Simulation summary

compound  symmetry  system  theory  remark  result
Ni2SiO4  Fd-3m  -  PBEsol+DMFT  -  max. long-lived d moment (PM state) 1.876 μB; max. d-shell μ_inst 1.909 μB
HfCo2BSi  No. 107  -  HISS  -  cell volume per atom 11.3 Å³/atom
Ca2Ir2GaAl  No. 15  Ru incorporated on the Ir sublattice, 1 out of 8  r²SCAN+SOC  -  near-Fermi-level density of states (DOS, window half-width ≈ 0.4 eV) 0.403 states/eV per atom
GaAl3As3Sb(11-20) slab  No. 156  4.1 Å thick film  HISS  -  electron affinity (EA) 3.53 eV
In4HgTe3(010) slab  No. 13  8.7 Å thick film  HSE06 hybrid DFT  -  near-Fermi-level density of states (DOS, window half-width ≈ 0.2 eV) 0.281 states/eV per atom
TiZn3(0001) slab  No. 194  10.7 Å thick film  DFT-LDA  -  work function 4.27 eV
Y2Zn2Al  No. 127  -  r2SCAN meta-GGA  -  unit cell dimension a 7.009 Å; c-axis lattice parameter 4.406 Å; crystallographic density Dx 5.149 g/cc; mean NN distance 2.740 Å; smallest interatomic separation 2.513 Å
Ni3Au2CuSn6(10-10) slab  No. 164  10.6 Å thick film  DFT-LDA  -  work function 4.45 eV
RhPd3Ge4  No. 6  neutral Pd self-interstitial, 32 atoms/cell  HSE06 hybrid DFT  -  near-Fermi-level density of states (DOS, window half-width ≈ 0.4 eV) 0.208 states/eV per atom
Ti3MoRh2(110) slab  No. 123  4.4 Å thick film  r2SCAN meta-GGA  -  mean NN distance 2.528 Å; distance between the top and bottom atomic planes of the slab 2.179 Å; smallest interatomic separation 2.500 Å
Cd8TeSe4S3  P3m1  -  Stillinger-Weber (force field)  -  c44 30.33 GPa; ω_max(Γ) of the simulation cell 355.9 cm-1; E_mix (ref. Cd2SeS and Cd2TeSe, both P3m1) 4.498 meV/atom; Hill-averaged Poisson ratio 0.252; polycrystalline longitudinal sound velocity 4.236 km/s; isotropic aggregate VS 2.441 km/s
Ti2Rh4Ni2B  I4/mmm  Hf substituting for Ti, 1 in 8  vdW-DF-C09  doubtful: it includes the strain energy of another functional's geometry  substitution energy -0.64 eV